Calculated properties

- Cu2Pt in P-3m1, trigonal: PET-OMat-S (machine-learned potential) volume 13.3 Å³ per atom
- GaInY2O6 in P-6m2, hexagonal, +1% uniaxial strain along [1-100]: WC mean electron mass 0.37 electron masses
- Ga4NP2Sb in P-4m2, tetragonal: PET-OMAD-S (machine-learned potential) (remark: without LO-TO splitting) top optical phonon 445 cm⁻¹
- Ge4SSeTe2, free-standing 2D crystal, +2% biaxial strain in its plane: rev-vdW-DF2 calculated smallest direct gap 0.758 eV
- GeSi7 in P-43m, cubic, -1.5% biaxial strain in the (001) plane: DFT (PBEsol) density 2.801 g/cm³, mean distance to the nearest neighbour 2.345 Å, shortest distance from Ge to its first shell of neighbours 2.373 Å, longest distance from Ge to its first shell of neighbours 2.373 Å, strain normal to the (001) plane 1.185 %
- VWN2 in Pmm2, +2.4% biaxial strain in the (001) plane: DFT (PBE) density of states within about 0.2 eV of the Fermi level 0.521 states/eV per atom, energy relative to the unstrained cell 26.12 meV/atom, mean in-plane stress, positive in tension 18.00 GPa
- TiB in Pnma, +3.38% shear strain between [001] and [010]: r2SCAN meta-GGA density of states within about 0.2 eV of the Fermi level 0.451 states/eV per atom
- In2GaAlO6 in Cm, -3.6% biaxial strain in the (100) plane, other dimensions held: mBJ mean electron mass 0.37 electron masses